Simulation summary

At the MS-B86bl level, K2PdS2 (Cmc21, No. 36) shows an average volume per atom of 26 Å3/atom.

At the DD-RSH-CAM level, Pb2HfTiO6 (Cm) shows a calculated Eg of 3.5 eV.

According to LDA, ZrPtS3Te (P3m1, No. 156) has an average volume per atom of 21 Å3/atom.

According to HSE, Ag2B2SSe3 (C2, No. 5) has a calculated Eg of 2.6 eV.